First-principles data

crystal, space group, system, functional, defect formation energy [eV]
In2AlN3, #186, "neutral vacancy on the N sublattice (next to 3 Al and 1 In), 48-atom supercell, referenced to the pure elements", r2SCAN+D3(BJ)-ATM, 3.96